First-principles data

According to r2SCAN, triclinic PbBiVO5 (space group P-1) has a main component V_zz of the EFG tensor at V of -1.77 ×10²¹ V/m², a quadrupole asymmetry parameter for vanadium of 0.95, a magnitude of C_Q(V) of 2.22 MHz and a V NQR frequency ν_NQR (highest line) of 0.430 MHz. According to r2SCAN, TiPH (space group P-6m2) has an imaginary part of the interband dielectric function at 3 eV of 10 and an imaginary part of the interband dielectric function at 5 eV of 13. According to r2SCAN, La2Pt4In3Sn (space group P-4m2) has a volume of 22.9 Å3/atom. According to r2SCAN, La2Ni3Ru (space group R-3m) has a number of 4d electrons per ruthenium atom in filled states of 7.4 and a ruthenium 4d band centre (filled states only, Fermi level at zero) of -1.97 eV.